Simulation summary

Si(100)-(2×1), with one F on each dimer atom, one impact of a neutral 75 eV Ar atom, incident along the normal, aimed at a point 0.1 Å from the middle of the widest gap between the top atoms, on a line that passes 1.89 Å from Si 1.2 Å below the top and 0.15 Å from Si 2.5 Å below the top, slab at 0 K, at the moment of the greatest force on the projectile; DFT (r2SCAN) (remark: not checked against measurements; one trajectory, not a mean); E_pot relative to the resting slab plus the isolated projectile 35.10 eV
a-SiO2 with surface Si–CH3 groups (4.1 nm⁻²), one impact of a neutral 25 eV Xe atom, incident along the normal, on a line that passes 0.98 Å from H 1.2 Å above the top and 1.54 Å from H 1.4 Å above the top, slab at 0 K, at the moment of the greatest force on the projectile; RPBE on r2SCAN geometries (remark: not checked against measurements; one trajectory, not a mean; a learned potential made the glass); E_pot relative to the resting slab plus the isolated projectile 7.11 eV